[rev-vdW-DF2] Pt(PF3) adsorbed on Si-terminated PtSi(011) (axes b < a < c) precovered with 10.1 Si per nm², 1.58 nm² cell: nearest-neighbour Pt_ads–Si_surf distance = 2.38 angstrom, shortest platinum-platinum bond from adsorbate to surface = 2.96 angstrom, platinum–phosphorus bond length in the adsorbate = 2.23 angstrom, fluorine–phosphorus bond length in the adsorbate = 1.58 angstrom